Computed values

We ran LDA on Cs2Sn2Cl3Br3 (P-4m2, no. 115) and found that its hole eff. mass (directional harmonic avg.) is 0.053 m₀.